1. CrCoRbF₆ (P312): PBEsol (remark: without LO-TO splitting) highest optical phonon frequency at Γ 522 1/cm